DFT results

Q: What does HSE06 hybrid DFT give for a (010) slab of Li2ZnGeO4 (lithium zinc germanate) (Pmn21) (thickness t = 11.0 Å)?
A: The surface formation energy is 0.47 J m⁻².

Q: What does LAK give for a (010) slab of Pb4AsI5 (C2/m) (thickness t = 8.9 Å) (remark: doubtful: it includes the strain energy of another functional's geometry)?
A: The surface formation energy is 0.20 J m⁻².

Q: What does HSE06 hybrid DFT give for a (100) slab of NbZnGa (P4/nmm) (thickness t = 3.7 Å) (remark: doubtful: it includes the strain energy of another functional's geometry)?
A: The surface formation energy is 1.84 J m⁻².

Task: estimate the MEAM (force field) result for the (001) surface of CoNi2 (Immm) (14.7 Å film).
Answer: surface formation energy 2.02 J m⁻²

Task: estimate the r²SCAN+rVV10 result for the (101) surface of Ta4PtNi (P4/mcc) (3.9 Å film).
Answer: surface formation energy 3.03 J m⁻²

Q: What does MEAM (force field) give for a (101) slab of V3Ni2 (I4/mmm) (thickness t = 9.9 Å)?
A: The surface formation energy is 2.37 J m⁻².

Task: estimate the BEEF-vdW result for the (001) surface of Hf2TiC2 (C2/m) (17.6 Å film) (remark: doubtful: it includes the strain energy of another functional's geometry).
Answer: surface formation energy 2.10 J m⁻²

Q: What does HSE06 hybrid DFT give for a (100) slab of ScPd4Au3 (I4/mmm) (thickness t = 10.2 Å) (remark: doubtful: it includes the strain energy of another functional's geometry)?
A: The surface formation energy is 1.32 J m⁻².

Q: What does PET-OMAD-S (machine-learned potential) give for a (100) slab of BaYBi (I4/mmm) (thickness t = 4.9 Å)?
A: The surface formation energy is 0.55 J m⁻².

Q: What does r²SCAN+rVV10 give for the (110) surface of Cs2Ni3S4 (Fmmm) (7.6 Å film) (remark: doubtful: it includes the strain energy of another functional's geometry)?
A: The surface formation energy is 0.91 J m⁻².

Q: What does HSE06 hybrid DFT give for a (001) slab of L-Mg2NF (thickness t = 7.5 Å)?
A: The surface formation energy is 0.91 J m⁻².

Q: What does DFT (PBEsol) give for the (11-20) surface of Cs2FeF6 (P-3m1) (6.1 Å film)?
A: The surface formation energy is 0.20 J m⁻².